We ran PBEsol on the (100) surface of InGaAs2 (space group Pmn21) (8.3 Å film) and found that its mean nearest-neighbour distance is 2.488 angstrom, its separation of the film's two opposite outermost atomic planes is 6.936 angstrom and its closest atom–atom distance is 2.431 angstrom. When a neutral Ge monovacancy (site 1 of 2) in Ge₃Si₃N₈ (space group C2) (28-atom supercell, elemental reference states) is calculated with PBEsol, the formation energy is 8.65 eV.